At the PBEsol ΔSCF on r2SCAN+rVV10 geometries level, a Br atom (bonded to Si of the surface; one of 2 alike) of reacted Br2 (split into 2 × Br (on Si)) on dimerized Si(100) (2×1) fully covered by OH/H pairs, one per dimer, with the OH groups in line along one side of the row (areal coverage of 0.85 per square nanometer) (remark: its lab check passed, but had no case like this; the surface is metastable, as it has a lower form; other products may be lower) shows a BE(Br 3d5/2) relative to E_vac of the surface prior to adsorption (single-line experimental calibration) of 73.93 eV.